Calculated properties

NiAg2Cu4 (space group No. 107), neutral V_Ni, 35 atoms per supercell by HSE06 -> density of states within about 0.4 eV of the Fermi level 0.246 states/eV per atom
Sr2Cu4SnGe3 (space group P-4m2) by PBEsol -> density of states within about 0.4 eV of the Fermi level 0.400 states/eV per atom
YPd3S4 (space group No. 223) by r²SCAN -> density of states within about 0.4 eV of the Fermi level 0.272 states/eV per atom
ScZr9In2 (space group No. 123), neutral Sc_In, 24 atoms per supercell by r²SCAN -> density of states within about 0.4 eV of the Fermi level 1.122 states/eV per atom
ScNbGe (space group No. 139), neutral Ge_Sc, 30 atoms per supercell by HISS -> density of states within about 0.4 eV of the Fermi level 0.500 states/eV per atom
Ru7CoAl8 (space group No. 65) by r2SCAN+rVV10 -> density of states within about 0.4 eV of the Fermi level 0.690 states/eV per atom
RhSn2 (space group No. 225), Al_Sn, 1 in every 16 substituted by r2SCAN+SOC -> density of states within about 0.4 eV of the Fermi level 0.394 states/eV per atom
NbMo7 (space group R-3m) by LDA -> density of states within about 0.4 eV of the Fermi level 0.570 states/eV per atom
YFeSi (space group P4/nmm), neutral Y vacancy, 24-atom cell by WC -> density of states within about 0.4 eV of the Fermi level 0.872 states/eV per atom
Mn2Co4ZnIn (space group No. 123) by r²SCAN -> density of states within about 0.4 eV of the Fermi level 0.927 states/eV per atom, spin polarisation near the Fermi level -46.52 %, largest spin moment on one atom 3.456 μB
TiNb3C2N2 (space group No. 160), O_C (next to 3 Nb and 3 Ti), 1 in every 8 substituted by HSE12s -> density of states within about 0.4 eV of the Fermi level 0.253 states/eV per atom
PrCu2P2 (space group P4/nmm) by MS0 -> density of states within about 0.4 eV of the Fermi level 0.438 states/eV per atom, spin polarisation near the Fermi level 56.74 %, largest spin moment on one atom 2.064 μB